With PET-OMat-S (machine-learned potential), we obtain for the Co-Cu-Al compound CoCu2Al2 (Imm2, no. 44) an isotropic shear modulus μ (Hill approximation) of 60.01 GPa, a VRH Young's modulus of 155.8 GPa, a Poisson's ratio from the Hill-averaged bulk and shear moduli of 0.298, an aggregate compressional wave velocity VP of 5.763 km s⁻¹, a speed of sound (shear waves, polycrystal) of 3.090 km s⁻¹ and a Debye temperature from elastic constants of 440.5 K. Calculations on the Y-Zn-Al-Pb compound Y4Zn4AlPb (P4/m, no. 83) (-2.4% biaxial strain in the (100) plane) with MVS yield an average DOS within approximately ±0.2 eV of the Fermi level of 0.477 states/eV per atom.